crystal	symmetry	functional	result
monoclinic Cd2 Mn1 S3	#8	r2SCAN shifted to the HSE06 gap	zero-frequency electronic refractive index 2.26; optical dielectric constant 5.13; refractive index at 589 nm 2.40; optical anisotropy Δn in the long-wavelength limit 0.024; birefringence value (Δn) at λ = 589 nm 0.029; direct optical absorption onset E$_{onset}$ at 1 μm⁻¹ 2.65 eV
orthorhombic Ca1 Ga1 Mg4	#51	DFT-r2SCAN	volume per atom 24.3 A^3/atom
triclinic Cu4 P3 Se4	#2	DFT-r2SCAN	C$_{44}$ 29.4 GPa; C$_{55}$ 23.1 GPa; C$_{66}$ 18.0 GPa; C$_{14}$ -2.2 GPa; C$_{15}$ -8.8 GPa; C$_{16}$ 4.8 GPa
monoclinic Mg1 Pd3 Sb1	#10	DFT-r2SCAN	volume-normalised absorption cross-section of a small spherical particle in water over 400–700 nm 20 μm²/μm³; volume-normalised absorption cross-section of a small spherical particle in water over 700–1350 nm 5.3 μm²/μm³